Computed values

crystal	symmetry	theory	remark	magnetization M [μB per atom]
Ta4Co4Si7	I4/mmm	DFT (r2SCAN)	the magnetic order is undecided	0.0
trirutile NiSb2O6	-	DFT (r2SCAN)	-	0.0
ZrPdAu2	Pmmn	DFT (r2SCAN)	-	0.0
MgGa2SnN4	Pmn21	r2SCAN+rVV10	-	0.0